First-principles data

| Crystal | Case | Functional | Remark | Result |
|---|---|---|---|---|
| gaseous MnBr(CO)5 | name: bromopentacarbonylmanganese | binary-encounter-Bethe (BEB) theory on Hartree-Fock orbitals with an ωB97M-V threshold | not checked against measurements; its ionization threshold is unsure; Hartree-Fock's electronic state may differ from DFT's | total ionization cross section at an incident electron energy of 10 eV 0.497 Å²; total ionization cross section at an incident electron energy of 12 eV 1.40 Å²; total ionization cross section at an incident electron energy of 15 eV 2.98 Å²; total ionization cross section at an incident electron energy of 20 eV 5.60 Å²; total ionization cross section at an incident electron energy of 30 eV 11.4 Å²; total ionization cross section at an incident electron energy of 50 eV 17.1 Å² |
| gaseous NbCl4(NHtBu) | - | PBE0-D3(BJ) | - | μ 4.97 D; energy of the highest-lying occupied molecular orbital -8.17 eV; calculated HOMO–LUMO gap 4.60 eV; ZPE correction to the electronic energy 376.0 kJ/mol; molar entropy under standard conditions of pressure, 298 K 516 J/(mol K); harmonic IR peak position of the most intense band 1223 cm-1 |
| adatom of O on free-standing puckered monolayer GeSe | - | dielectric-dependent range-separated hybrid r²SCAN | the same atoms are lower as another defect; no stable state was found at the charge between them; an unsure charge correction; a charge is only barely stable; such values missed their lab check | (2+/0) charge transition level above the VBM 0.03 eV; (2+/0) charge transition level below the CBM 2.63 eV; (+2/0) charge transition level relative to the vacuum level -5.49 eV |
| amorphous indium gallium zinc oxide with an atomic ratio of In:Ga:Zn = 5:1:6 | O atom (bonded to 3 In and 1 Zn; 3.61 Å from the defect) at interstitial H (charge -1; as H on metal; nearest metals Zn at 1.7 Å, Zn at 1.7 Å, Zn at 1.8 Å, In at 2.9 Å and Zn at 3.3 Å) | HSE06 on r²SCAN geometries | such values missed their lab check; a learned potential made the glass; usually not the lowest form at this charge; includes a lasting rearrangement of the glass | ¹⁷O NMR quadrupolar coupling parameter C_Q 2.02 MHz |